DFT results

gas-phase reaction CoCp2 + Si(OH)3(Si(OH)3) → Co(Si(OH)3)Cp + Si(OH)3(cyclo[CHCHCHCHCH]), second reactant: a molecular model of an oxygen vacancy, which is an Si-Si bond; surface modeled: silica by ωB97X-D3(BJ) => length of the reacting Co–C bond in the first reactant 2.08 Å, Mayer bond order of the reacting Co-C bond in the first reactant 2.18, Hirshfeld charge q_Co in reactant 1 0.12 e, length of the reacting Si–Si bond in the second reactant 2.32 Å, Mayer bond order (MBO) of the second reactant's reacting Si–Si bond 0.88, Hirshfeld atomic charge of Si at the reaction center in reactant 2 0.42 e
the transition state of the gas-phase reaction CoCp2 + SiCl(OSiH3)3 → CoCpCl + Si(OSiH3)3(cyclo[CHCHCHCHCH]), doublet path; second reactant: a molecular model of a chloride; surface modeled: silica by ωB97X-D3(BJ) => d(Co–C) of the breaking bond 2.03 Å, MBO(Co–C) for the breaking bond 1.86, d(Si–Cl) of the breaking bond 2.95 Å, MBO(Si–Cl) for the breaking bond 0.22, length of the developing cobalt–chlorine bond 3.13 Å, Mayer bond order of the forming Co-Cl bond 0.19
transition state for gas-phase ligand exchange between Co(CH2CHCH2)(CO)3 and SiCl4 to give CoCl(CO)3 and SiCl3CH2CHCH2, step 1 of 2 on the singlet surface by ωB97X-D3(BJ) => length of the Co–C bond that is cleaved in the reaction 2.04 Å, Mayer bond index of the Co-C bond that the reaction cleaves 0.99, length of the Si–Cl bond that is cleaved in the reaction 2.15 Å, Mayer bond index of the Si-Cl bond that the reaction cleaves 0.87, Co–Cl distance (bond formed in the reaction) 2.28 Å, Mayer bond order (MBO) of the Co–Cl bond created during the reaction 0.52